Hg2GaTe3I (space group Cm) / DD-r²SCANH with spin-orbit coupling / DD-r2SCANH minimum direct gap minus fundamental gap: 0.00 eV
tetragonal Y4InAlSi4 (space group P4/m) / revTPSS / V/N: 20.5 Å³/atom
tetragonal TiTaB2 (112) surface (space group I4_1md) / r²SCAN / E_surf: 3.15 J/m^2
CaTa3ON5 (space group Iba2) / HSE / calculated lowest direct bandgap: 1.50 eV / calculated band gap including spin-orbit coupling: 1.14 eV / crystal density: 8.99 g/cc / energy above the convex hull of competing phases: 114 meV atom⁻¹